First-principles data

Q: What does SevenNet-l3i5 (machine-learned potential) give for Ruddlesden-Popper Ba2ZrO4 (I4/mmm, tetragonal) (+3% shear strain between [001] and [100])?
A: The energy relative to the unstrained structure is 2.345 meV per atom and the shear stress is 1.421 GPa.

Q: What does PET-OMAD-S (machine-learned potential) give for TiNiCu2 (P21/m, monoclinic) (+1% biaxial strain in the (001) plane, other dimensions held)?
A: The energy relative to the unstrained structure is 2.655 meV per atom and the avg. in-plane stress (+ = tension) is 3.410 GPa.

Task: estimate the DFT-PBEsol result for Cu2HfSSe2 (C2/m, monoclinic) (+2.4% uniaxial strain along [010]).
Answer: energy relative to the unstrained structure 3.154 meV per atom and uniaxial stress (tension positive) 2.207 GPa

Task: estimate the DFT-PBEsol result for SrAu2GeO4 (I222) (-3% uniaxial strain along [010], other dimensions held).
Answer: energy relative to the unstrained structure 6.034 meV per atom and uniaxial stress (tension positive) -3.744 GPa

Task: estimate the SevenNet-l3i5 (machine-learned potential) result for NbCoNiAl (F-43m, cubic) (-1.5% biaxial strain in the (001) plane).
Answer: energy relative to the unstrained structure -0.432 meV per atom and avg. in-plane stress (+ = tension) 0.396 GPa

Task: estimate the WC result for wurtzite BeO (P63mc) (+3.6% shear strain between [11-20] and [1-100]).
Answer: energy relative to the unstrained structure 4.255 meV per atom and shear stress 5.396 GPa

Q: What does PET-MAD-S 1.6+D3(BJ) (machine-learned potential) give for ordered Ga0.875Al0.125Te0.25Se0.75 (P3m1, trigonal) (-2% uniaxial strain along [1-100])?
A: The energy relative to the unstrained structure is 2.725 meV per atom and the uniaxial stress (tension positive) is -1.717 GPa.

Task: estimate the DFT-PBEsol result for inverse spinel Mg2TiO4 (Imma) (-3% biaxial strain in the (010) plane).
Answer: energy relative to the unstrained structure 19.25 meV per atom and avg. in-plane stress (+ = tension) -9.545 GPa

Q: What does rev-vdW-DF2 give for H5NCl2 (Imm2) (+1.8% shear strain between [010] and [001])?
A: The energy relative to the unstrained structure is 0.038 meV per atom and the shear stress is 0.044 GPa.

Q: What does r2SCAN+D3(BJ) give for Bi8Te3 (R-3m, rhombohedral) (-2% uniaxial strain along [0001])?
A: The energy relative to the unstrained structure is 1.189 meV per atom and the uniaxial stress (tension positive) is -0.550 GPa.

Task: estimate the MS-B86bl result for ZrSnSi2O8 (I-4) (+1.5% biaxial strain in the (001) plane).
Answer: energy relative to the unstrained structure 5.507 meV per atom and avg. in-plane stress (+ = tension) 6.291 GPa

Q: What does DFT (r2SCAN) give for CuGaTeS (Cc, monoclinic) (+1% biaxial strain in the (001) plane)?
A: The energy relative to the unstrained structure is 1.120 meV per atom and the avg. in-plane stress (+ = tension) is 0.831 GPa.